{"compound": "Mg₃LaRh₈", "space_group": "Cm", "system": "Mg_Rh× (site 4 of 4), 36-atom simulation cell", "method": "HISS", "electronic density of states near the Fermi level (within about 0.4 eV) [states/eV per atom]": 0.486}
{"compound": "Zr₅Si₃", "space_group": "P3̄1m", "system": "Al_Si, 1 in every 18 substituted", "method": "r²SCAN", "lattice parameter along the a axis [Å]": 8.010, "length of lattice vector c [Å]": 5.577, "⟨d⟩ from the doped site to its 11 NNs [Å]": 2.953, "ΔV/V (per-atom volumes) [%]": 0.483}
{"compound": "PdPtSi4", "space_group": "Fdd2", "method": "PBEsol", "cell volume per atom [Å³/atom]": 15.7}
{"compound": "Sc₃Au₂Al₃Zn", "space_group": "Cm", "method": "MACE-MPA-0 (machine-learned potential)", "remark": "doubtful: the cell and its end members may not have kept one structure", "formation energy referenced to the C2/m phases of Sc₃Au₂Zn₄ and Sc₃Au₂Al₄ [meV per atom]": -10.34}
{"compound": "ScAlO3 perovskite", "space_group": "Pnma", "system": "Ba substituting for Sc, 1 in 8", "method": "PBEsol", "remark": "doubtful: two programs disagree under PBEsol", "substitution energy [eV]": 6.16}
{"compound": "K2Sn2S5", "space_group": "C2/c", "system": "neutral S vacancy (site 3 of 3), 36-atom cell, from the pure elements", "method": "PBEsol", "defect formation enthalpy ΔH_f [eV]": 1.17}
{"compound": "Y6AuAg5", "space_group": "P2/m", "system": "(001) surface, 15.2 Å film", "method": "r²SCAN", "E_surf [J m⁻²]": 1.11}
{"compound": "Cs₂Cd₂OSe₂", "space_group": "P1̄", "method": "HSE06", "calculated E_g [eV]": 2.52}
{"compound": "In2Ga3AsSb4", "space_group": "R3m", "system": "(11-20) surface, 6.6 Å film", "method": "r²SCAN", "calculated smallest direct gap [eV]": 0.698}
{"compound": "Be2Si2NAs3", "space_group": "C2", "method": "r²SCAN", "lattice parameter along the a axis [Å]": 11.02, "cell length b [Å]": 5.055, "length of lattice vector c [Å]": 5.024, "ρ [g cm⁻³]": 4.157, "mean nearest-neighbor separation [Å]": 1.982, "average distance from N to its 4 nearest neighbors [Å]": 1.806}
{"compound": "Mo₂CrIr₅", "space_group": "Amm2", "system": "Mo_Ir× (site 2 of 3), 32-atom simulation cell", "method": "PBEsol", "electronic density of states near the Fermi level (within about 0.4 eV) [states/eV per atom]": 0.731}
{"compound": "ZrTi3Sb2P2", "space_group": "P3m1", "system": "neutral Ti-on-Sb antisite (next to 6 Ti), 32-atom cell", "method": "PBEsol", "electronic density of states near the Fermi level (within about 0.4 eV) [states/eV per atom]": 0.587}
{"compound": "ZrMoN2", "space_group": "Pnma", "system": "(010) surface, 6.1 Å film", "method": "r2SCAN+SOC", "work function Φ [eV]": 3.67}
{"compound": "CaPtAuAl₂", "space_group": "P4/nmm", "method": "r²SCAN", "electronic density of states near the Fermi level (within about 0.2 eV) [states/eV per atom]": 0.485}
{"compound": "Bi2Al4O9", "space_group": "Pbam", "system": "Zr substituting for Bi, 1 in 4", "method": "DD-r2SCANH", "calculated largest eigenvalue gap in the neighborhood of the Fermi level [eV]": 3.305, "calculated gap between the highest occupied and lowest unoccupied levels [eV]": 1.509, "net spin magnetisation per cell [Bohr magnetons]": 1, "largest local spin magnetic moment μ_spin [Bohr magnetons]": 0.251}
{"compound": "BaNiCu2", "space_group": "R-3m", "system": "Fe substituting for Cu, 1 in 16", "method": "vdW-DF2", "remark": "doubtful: it includes the strain energy of another functional's geometry", "substitution energy [eV]": 0.52}
{"compound": "K₂CoF₆", "space_group": "Fm3̄m", "method": "r²SCAN", "ρ [g cm⁻³]": 3.083, "mean nearest-neighbor separation [Å]": 2.079, "lattice parameter along the a axis [Å]": 8.148, "average distance from K to its 12 nearest neighbors [Å]": 2.887}
{"compound": "BaIrRhB₂", "space_group": "I4̄m2", "method": "r²SCAN", "formation energy from the elements [eV atom⁻¹]": -0.60}
{"compound": "Co₃Se₄", "space_group": "I4₁/amd", "system": "P_Se, 1 in every 16 substituted", "method": "PBEsol", "substitution energy [eV]": 0.12}
{"compound": "InGa₃Se₄Te₄", "space_group": "P1", "method": "HSE06", "calculated E_g [eV]": 1.41}
{"compound": "Pb₃CdSnS₅", "space_group": "R3m", "method": "r²SCAN", "lattice parameter along the a axis [Å]": 4.127, "length of lattice vector c [Å]": 50.61, "ρ [g cm⁻³]": 6.761, "mean nearest-neighbor separation [Å]": 2.893, "smallest interatomic separation [Å]": 2.785}
{"compound": "SbSeCl", "system": "S_Se in a sheet, 1 in every 10 substituted", "method": "PBEsol", "ionization potential (IP) [eV]": 6.00}
{"compound": "Ba₄PtAg₂", "space_group": "P1̄", "system": "Vac_Ag×, 35-atom cell, chemical potentials of the pure elements", "method": "HSE06", "remark": "doubtful: it includes the strain energy of another functional's geometry", "defect formation enthalpy ΔH_f [eV]": 0.53}
{"compound": "Ba₂CdAsBi(110)", "space_group": "Cmc2₁", "system": "18.3 Å thick film", "method": "HSE06", "E_surf [J m⁻²]": 0.60}
{"compound": "CoPt₃Ni₂Al₆", "space_group": "C2/m", "method": "AM05", "remark": "not the ground state", "electronic density of states near the Fermi level (within about 0.4 eV) [states/eV per atom]": 0.456, "spin polarization ratio near the Fermi energy [%]": -9.21, "largest local spin magnetic moment μ_spin [Bohr magnetons]": 0.655}
{"compound": "HfZrBiSb", "system": "(11-20) film, about 10 Å thick", "method": "r²SCAN", "work function Φ [eV]": 3.97}
{"compound": "Bi₃PS₃(010)", "space_group": "P2₁/m", "system": "6.1 Å thick film", "method": "LDA", "calculated E_g [eV]": 0.00}
{"compound": "AgNO3", "space_group": "P21212", "system": "(001) surface, 5.1 Å film", "method": "PET-OMAD-S (machine-learned potential)", "E_surf [J m⁻²]": 0.15}
{"compound": "Bi₅AsSb₂Se₄Te₈", "space_group": "Pm", "method": "MACE-MPA-0 (machine-learned potential)", "remark": "doubtful: it includes the strain energy of another functional's geometry", "formation energy referenced to the R3m phases of Bi₃SbSe₂Te₄ and As₃SbSe₂Te₄ [meV per atom]": 7.458}
{"compound": "Pt2Te3", "space_group": "C2/m", "system": "Ag substituting for Pt (next to 6 Te), 1 in 12", "method": "HSE06", "substitution energy [eV]": 2.21}
{"compound": "ScHfIr2", "space_group": "P4/mmm", "system": "(110) surface, 11.0 Å film", "method": "r²SCAN", "mean nearest-neighbor separation [Å]": 2.741, "slab thickness d between the centres of the outermost atoms [Å]": 9.270, "smallest interatomic separation [Å]": 2.620}
{"compound": "Pt₃Cu₄", "space_group": "R3m", "method": "PET-OMat-S (machine-learned potential)", "cell volume per atom [Å³/atom]": 13.7}